Simulation summary

Si(001)-2×1 with Cl termination, reaction P(SiH3)3(g) + Cl* → P(SiH3)2* + SiH3Cl(g) (exchange with a surface group; the two bonds swap partners) at a surface Si atom, calculated in a cell of 2.36 square nanometers / r2SCAN+rVV10 / length of the newly formed P–Si bond in the product: 2.26 Å